Calculated properties

Formula & Symmetry & Functional & net spin moment [μB per atom] \\
\hline
cubic IrCo3 & Pm-3m, No. 221 & r²SCAN & 1.74 \\